Computed values

r²SCAN run on (100) rock-salt HfN surface finished: r2SCAN molecular adsorption energy of H2 = -0.14 eV
r²SCAN run on (130) Ti3SiC surface (space group Cmcm) finished: r2SCAN molecular adsorption energy of H2 = -0.51 eV
r²SCAN run on (010) NbGaSi surface (space group Cmcm) finished: r2SCAN molecular adsorption energy of H2 = -0.14 eV
r²SCAN run on perovskite SrIrO3 (space group Pnma), (100) surface finished: r2SCAN molecular adsorption energy of H2 = -0.09 eV
r²SCAN run on (110) Sc5Ge2S3 surface (space group I4/mmm) finished: r2SCAN molecular adsorption energy of H2 = -0.23 eV
r²SCAN run on (100) ZrZnGa22As24 surface (space group Imm2) finished: r2SCAN molecular adsorption energy of H2 = -0.36 eV
r²SCAN run on (0001) La6MoO12 surface (space group R-3) finished: r2SCAN molecular adsorption energy of H2 = -0.08 eV
r²SCAN run on (100) Sr3SiO5 surface (space group P4/ncc) finished: r2SCAN molecular adsorption energy of H2 = -0.15 eV